DFT results

1. CsMo4O4(P3O10)(P2O7)2 (P-1): HSE06 computed bandgap energy 3.2 eV
2. K2Cd(SeO4)2·2H2O (P-1): r2SCAN E above hull 0.0 meV per atom, cohesive energy (E_coh) 3.63 eV atom⁻¹, crystal density 3.42 g/cc